Within MS-PBEl, Hf$_3$ZrTi$_2$N$_6$ (P$\bar{6}$m2, No. 187) is found to have a formation energy of -1.59 eV per atom. NiCu$_4$ (I4/m, No. 87) was studied in PBEsol, where its formation energy equals 0.01 eV per atom. CaCu2SiP (I4mm) was studied in PBEsol, where its formation energy equals -0.59 eV per atom. Within PET-OMat-S (machine-learned potential), Pd$_2$CuSn$_2$ (P$\bar{3}$m1, No. 164) is found to have a formation energy of -0.35 eV per atom.